Calculated properties

Within ωB97M-V//ωB97X-D3(BJ), the gas-phase dissociation SiMe2(NHtBu) → SiMe(NHtBu) + CH3 (remark: not checked against measurements) is found to have a bond dissociation energy at 0 K of 1.92 eV.
Within B2GP-PLYP-D3(BJ)//ωB97X-D3(BJ), NClBr → NCl + Br (gas phase) (remark: not checked against measurements) is found to have a bond dissociation energy at 0 K of 1.36 eV.